First-principles data

According to PBE, the (11-20) surface of AlB2-type CaGa2 (6.5 Å film) has a calculated electronic band gap of 0.00 eV.
According to LDA, chlorine at the sulfur position (Cl_S) (site 1 of 3) in NbSnS3Se (P3m1) (16.7% Cl) has a density of states within about 0.4 eV of the Fermi energy of 0.391 states/eV per atom.